Simulation summary

compound & space group & case & experiment & theory & remark & E$_{f}$ [eV/atom] \\
\hline
rhombohedral scandium oxide & R-3c & - & Sc2O3 (C-type, Ia-3): formation enthalpy = -1906 kJ/mol & PBEsol & - & -3.61 \\
S$_{3}$Se$_{2}$Sn$_{3}$Te & - & nanosheet & - & PBE & - & -0.28 \\
VMnCrAlO6 & R3 & - & - & PBE & - & -2.16 \\
trigonal Al$_{6}$As$_{3}$NP$_{2}$ & P31m & - & - & SCAN & - & -0.70 \\
monoclinic Al$_{3}$B$_{5}$N$_{8}$ & Cm & - & - & LDA & doubtful: it includes the strain energy of another functional's geometry & -1.34 \\
monoclinic S$_{2}$Se$_{2}$SnZr & Pm & - & - & PBE+D3(BJ) & - & -0.91 \\
orthorhombic MoNbW & Fmm2 & - & - & PET-OMat-S (machine-learned potential) & - & -0.05 \\
tetragonal FeNi$_{4}$Pt$_{3}$ & I4/mmm & - & - & PBEsol & - & -0.11 \\
monoclinic MoSeTe & Cm & - & - & r2SCAN+rVV10 & - & -0.51 \\
orthorhombic CHfSiTi & Pmc2$_{1}$ & - & - & PBE & - & -0.37 \\
trigonal C$_{2}$N$_{2}$Nb$_{3}$Ti & P3m1 & - & - & PET-OMAD-S (machine-learned potential) & - & -0.82 \\
monoclinic SSe$_{7}$Sn$_{8}$ & Cm & - & - & r2SCAN & doubtful: it includes the strain energy of another functional's geometry & -0.45 \\